orthorhombic LiRuO2 [Pnnm, orthorhombic]
functional: DFT-r2SCAN
net magnetization: 0.04 μ_B/atom

tetragonal Ni2Pt9In [P4/mmm, tetragonal]
functional: DFT-r2SCAN
net magnetization: 0.00 μ_B/atom

hexagonal La2Co7
functional: DFT-r2SCAN
net magnetization: 1.08 μ_B/atom
experimental value: saturation moment per atom 0.733 μB

tetragonal Ti2VFe3 [P4/mmm, tetragonal]
functional: DFT-r2SCAN
net magnetization: 0.30 μ_B/atom

orthorhombic Sc2AgGa3 [Fmmm, orthorhombic]
functional: DFT-r2SCAN
net magnetization: 0.00 μ_B/atom

triclinic FeCo7Ni2 [P-1, triclinic]
functional: DFT-r2SCAN
net magnetization: 1.70 μ_B/atom

monoclinic Sc2TiCo2 [C2/c, monoclinic]
functional: DFT-r2SCAN
net magnetization: 0.00 μ_B/atom

YZrGa [I4/mmm]
functional: DFT-r2SCAN
net magnetization: 0.00 μ_B/atom